When a surface Cu atom (bonded to H and 9 Cu, and to Si of the adsorbate; 0.1 Å above the adsorbate-free surface's top heavy atom) beside intact adsorbed SiH3 on bare Cu(111) slab (surface coverage 1.14 nm⁻²) is calculated with RPBE ΔSCF on r²SCAN+rVV10 geometries (remark: its lab check passed, but had no case like this), the Fermi-referenced Cu 2p3/2 XPS binding energy calibrated to a single measured peak is 932.99 eV and the Cu 2p3/2 BE shift from the substrate signal is 0.18 eV.